DFT results

r2SCAN predicts that the lithium scandium sulfide LiSc<sub>5</sub>S<sub>8</sub> [F-43m] has an electron band mass of 0.69 m_0.
r2SCAN+rVV10 predicts that GeP2S6 [R3] has an electron band mass of 0.48 m_0.
r2SCAN+rVV10 predicts that the rubidium aluminum phosphide Rb<sub>6</sub>AlP<sub>3</sub> [P2<sub>1</sub>/m] has an electron band mass of 0.29 m_0.
r2SCAN+rVV10 predicts that PtTe<sub>2</sub>F [C2/m] has an electron band mass of 0.30 m_0.
r2SCAN+rVV10 gives C12H12F12 [P-1] an electron band mass of 2.30 m_0.
r2SCAN+rVV10 predicts that K2Ge3Br8 [C2/m] has an electron band mass of 0.57 m_0.
r2SCAN+rVV10 predicts that TbRbTe4 [No. 125] has an electron band mass of 0.59 m_0.
r2SCAN+U gives the actinium iron chromium oxide Ac<sub>2</sub>FeCrO<sub>6</sub> [P4/mmm] an electron band mass of 5.80 m_0.
r2SCAN gives PaTbGe2O8 [No. 119] an electron band mass of 35.00 m_0.
r2SCAN+rVV10 predicts that C<sub>2</sub>H<sub>6</sub>N<sub>4</sub>S [P-1] has an electron band mass of 4.90 m_0.
r2SCAN predicts that CuSe2O5 [P21/c] has an electron band mass of 30.00 m_0.
r2SCAN+U gives the francium rubidium manganese oxide Fr<sub>2</sub>RbMnO<sub>4</sub> [Imm2] an electron band mass of 3.90 m_0.
r2SCAN gives GdSc<sub>3</sub>(BO<sub>3</sub>)<sub>4</sub> [P-1] an electron band mass of 2.20 m_0.
r2SCAN+rVV10 gives the calcium zinc phosphide Ca<sub>3</sub>ZnP [Pnma] an electron band mass of 0.58 m_0.
r2SCAN+U gives the strontium calcium vanadium oxide SrCa<sub>3</sub>V<sub>4</sub>O<sub>12</sub> [Pm] an electron band mass of 1.00 m_0.
r2SCAN+rVV10 predicts that Hg<sub>3</sub>Se<sub>2</sub>Br<sub>2</sub> [C2/m] has an electron band mass of 0.27 m_0.
r2SCAN gives Ra3SrCa2Mo2O12 [P-4m2] an electron band mass of 0.95 m_0.
r2SCAN+rVV10 gives C<sub>24</sub>H<sub>24</sub>CoN<sub>6</sub>O<sub>4</sub> [P-1] an electron band mass of 20.00 m_0.
r2SCAN+rVV10 gives C10H17ON [P1] an electron band mass of 2.90 m_0.
r2SCAN+rVV10 gives C<sub>18</sub>H<sub>32</sub>O<sub>22</sub>Y<sub>2</sub> [P-1] an electron band mass of 6.90 m_0.
r2SCAN+rVV10 gives the cesium rubidium copper oxide CsRb<sub>2</sub>CuO<sub>2</sub> [Pnnm] an electron band mass of 0.56 m_0.
r2SCAN+rVV10 predicts that the francium protactinium arsenide FrPaAs<sub>2</sub> [R-3m] has an electron band mass of 6.60 m_0.
r2SCAN+rVV10 gives the thallium strontium bromide TlSrBr<sub>3</sub> [P2<sub>1</sub>/m] an electron band mass of 0.60 m_0.
r2SCAN gives Sr(IO3)2 [P-1] an electron band mass of 2.40 m_0.